compound & space group & case & method & remark & result \\
\hline
GeHfNiSi & Pmn2$_{1}$ & - & LAK & doubtful: it includes the strain energy of another functional's geometry & heat of formation -0.27 eV/atom \\
Ga$_{5}$InN$_{6}$ & Cm & -1.5% biaxial strain in (001), no Poisson relaxation & LDA & - & calculated lowest direct band-gap energy E$_{dir}$ 1.469 eV \\